compound; symmetry; system; functional; remark; result
t-HfO₂; -; point defect Nb_Hf; DFT-HSE06; -; "minimum Nb–O interatomic distance in charge state +1 1.91 angstrom; Nb dopant offset from the lattice site at q = +1 0.00 angstrom; minimum Nb–O interatomic distance in charge state 0 2.00 angstrom; Nb dopant offset from the lattice site at q = 0 0.01 angstrom; minimum Nb–O interatomic distance in charge state -1 2.13 angstrom; Nb dopant offset from the lattice site at q = -1 0.01 angstrom"
bare (111) slab of bixbyite-phase In₂O₃; -; "N atom (in C2H6N; bonded to 2 C, and to 2 In of the surface) of the adsorbed product of the step SiMe3(NMe2) → SiMe3* + NMe2*, coverage = 0.56/nm2"; r²SCAN+rVV10; the product may have lower forms; "N-C bond length (min) 1.46 angstrom; maximum N–C bond length 1.47 angstrom; distance from N to the nearest surface In atom 2.35 angstrom; longest N–In(surf) bond length 2.36 angstrom; height above the topmost non-hydrogen atom of the adsorbate-free surface 0.7 angstrom"
gaseous WBr; -; name: tungsten monobromide; binary-encounter-Bethe (BEB) theory on Hartree-Fock orbitals with an ωB97M-V threshold; "not checked against measurements; its ionization threshold is unsure; Hartree-Fock's electronic state may differ from DFT's"; "total EI cross section (50 eV) 10.3 Å²; total EI cross section (70 eV) 10.2 Å²; total EI cross section (100 eV) 9.55 Å²; total EI cross section (200 eV) 7.19 Å²; total EI cross section (500 eV) 4.07 Å²; total EI cross section (1000 eV) 2.44 Å²"
an O vacancy holding one H in amorphous InGaZnO4 of low density (5.24 g/cm³); -; Fermi level at the conduction band minimum, against ½O2 and ½H2; HISS; "a learned potential made the glass; not checked against measurements; some of its traps are shallow in r2SCAN, and may ionise in a larger cell"; σ of the defect formation energy E^f over all sampled sites for q = -1 0.54 eV
Pt; Fm-3m; Pd on Pt's site at the intrinsic stacking fault on (111); DFT-r2SCAN; -; "QTAIM charge of Pd in the site adjacent to the fault plane 0.17 e; d_min(Pd–X) at the site nearest the fault plane, X = any neighboring atom 2.787 angstrom; palladium Bader net charge away from the fault (bulk-like site) 0.17 e; d_NN(Pd) far from the fault 2.784 angstrom; relaxation volume far from the fault -0.5 Å3"
C_N substitutional defect at the 180° DW on (213̄0) in wz-AlN; -; IDB* wall with one kink per 2.5 unit cells, moving by kink propagation, q = -1, wall area per defect 82 Å²; r²SCAN+rVV10; "not checked against measurements; uncorrected for its images' field, which can attract the wall"; "ΔE‡ of the domain-wall step through the defect, easier direction 0.876 eV; energy barrier for the domain wall to step through the defect in the harder direction 0.876 eV; overall energy barrier for the domain wall to pass the defect, easier direction 1.094 eV; overall activation energy for the domain wall to cross the defect, harder direction 1.108 eV"
α-Al2O3; R-3c; Mo on Al's site; r²SCAN with HSE06 band edges; -; most positive stable charge state 3 e
gas-phase ion-pair formation e⁻ + AlMe(NMe3) → Al(NMe3)⁺ + CH3⁻ + e⁻; -; -; r²SCAN-D4//ωB97X-D3(BJ); not checked against measurements; thermochemical threshold E_th(0 K) 7.64 eV
oxygen substituting for boron next to an adsorbed hydrogen atom in suspended monolayer h-BN; -; -; DFT-HSE06; -; "q at E_F = E_VBM + E_g/2 0.00 e; maximum stable charge state 0.00 e; lowest stable charge state -1 e"
gas-phase reaction AlH2(NMe2) → AlH(NMe2) + H; -; -; a collision-limit estimate on ωB97M(2)//PBE0-D3(BJ); not checked against measurements; "log10 of an upper bound on the high-pressure rate constant in s⁻¹ at 200 °C -22.9; log10 of an upper bound on the high-pressure rate constant in s⁻¹ at 300 °C -15.9; log10 of an upper bound on the high-pressure rate constant in s⁻¹ at 400 °C -11.0"
Al monovacancy on the Al termination of CsCl-type RuAl(100); -; unreconstructed surface, lowest-energy termination; RPBE; "not checked against measurements; uses lower magnetic states in which it wasn't relaxed"; E_f,eff (300 °C, stoichiometric bulk reference) 1.15 eV
Ir_6 cluster on the clean ZrN(100) surface; -; most favorable stacked or standing-up configuration; r²SCAN+rVV10; the program warned about an electronic state; "d_min(Ir-Ir) in the cluster 2.40 angstrom; closest contact with a surface N atom 1.99 angstrom; Bader charge transfer from the cluster to the support (positive when the cluster loses electrons) -3.13 e; Hirshfeld-partitioned net spin moment on the supported cluster 0.9 μ_B; cluster–support adhesion energy, E_adh (gas-phase cluster fixed in the adsorbed geometry as reference, positive for binding) 19.52 eV"
dehydrated a-SiO₂ (strained, exposed Si sites, 1.4 free OH nm⁻²); -; "C atom (bonded to 3 H and N; one of 6 alike) of intact adsorbed HfCp(NMe2)3, coverage = 0.69/nm2"; r²SCAN on r²SCAN+rVV10 geometries; "one small patch, and a learned potential made the glass; the surface is metastable, as it has a lower form; partly dissociated, with a bond stretched by over 18%"; "Bader atomic charge q(C) in the electronic ground state 0.36 e; Bader charge of C with the core hole (hole charge included) -0.78 e; adsorbate's uptake of Bader electrons in response to core ionisation (overstates the charge transfer) 0.10; CLS_max − CLS_min for C 1s over like atoms (initial state) 0.61 eV"
AsGa; F4̄3m; interstitial helium at an intrinsic stacking fault on the (111) plane, charge state 0; r²SCAN (VASP); not checked against measurements; segregation energy at the lowest-energy site in the fault (negative = bound) -0.189 eV
Co; P6₃/mmc; (0001) cleavage with Sc replacing Co atoms at the fracture plane, Sc areal density 4.78 nm⁻², i.e. 1 per 4 in-plane primitive cells, uncharged cell, interlayer spacing 1.98 Å at the cut; DFT-PBEsol; this method missed its lab check; "change in relaxed work of separation per Sc atom (bulk-to-surface segregation energy, negative if embrittling) -1.38 eV; relative shift of the relaxed separation work from the pure-crystal value -20.9 %"
dissociation of adsorbed AlH₃Br into adsorbed AlH₂Br and H on the Al/Sc-terminated Al₃Sc(111) surface; -; -; harmonic transition-state theory on rev-vdW-DF2; "this method missed its lab check on barriers; the saddle has no imaginary mode on a rigid slab; the saddle is mainly another motion than the bond's breaking"; "log10 of the forward rate coefficient in s⁻¹ at 200 °C 11.7; log10 of the forward rate coefficient in s⁻¹ at 300 °C 11.6; log10 of the forward rate coefficient in s⁻¹ at 400 °C 11.6; log10 of the backward rate constant in site⁻¹ s⁻¹ at 300 °C and unit coverages 7.7"